First-principles data

| compound | symmetry | system | method | remark | result |
|---|---|---|---|---|---|
| HfNb$_{2}$TiO$_{8}$ | Pm, monoclinic | O-site N (site 1 of 8), 1 in every 16 substituted | DFT-HSE06 | doubtful | near-Fermi-level density of states (DOS, window half-width ≈ 0.4 eV) 0.119 states/eV per atom |
| MgZnPt$_{6}$ | Fm$\bar{3}$m, cubic | - | DFT-HSE06 | - | near-Fermi-level density of states (DOS, window half-width ≈ 0.4 eV) 0.637 states/eV per atom; max. Γ phonon freq. (computed cell) 284.6 cm⁻¹; ΔH$_{mix}$ relative to MgPt$_{3}$ (Pm$\bar{3}$m) and ZnPt$_{3}$ (Pm$\bar{3}$m) 1.957 meV/atom |
| Yb$_{3}$Pt$_{4}$ | R$\bar{3}$, rhombohedral | neutral Pt vacancy defect (site 1 of 3), 28 atoms per supercell | DFT-PBEsol | doubtful: the average over energy may be far from the value at the Fermi level itself, and can even change the other way | near-Fermi-level density of states (DOS, window half-width ≈ 0.4 eV) 6.851 states/eV per atom |
| MgY$_{3}$Rh$_{8}$ | Cm, monoclinic | neutral Y vacancy defect (next to 3 Mg, 12 Rh and 1 Y), 36 atoms per supercell | r2SCAN+SOC | - | near-Fermi-level density of states (DOS, window half-width ≈ 0.4 eV) 0.784 states/eV per atom |